DFT results

molybdenum diphosphide (space group Cmc21) | MS1 | DOS within ~0.2 eV of EF: 0.158 states/eV per atom | ΔE relative to C2/m: -42.09 meV/atom